## monoclinic MnPd₁₀ (001) (C2/m, no. 12), film 11.8 angstroms in thickness
vdW-DF2 results
calculated E_gap: 0.0 eV

## monoclinic Sn₆S₂SeTe₃ (010) (C2/m, no. 12), film 6.4 angstroms in thickness
BEEF-vdW results
calculated E_gap: 0.0 eV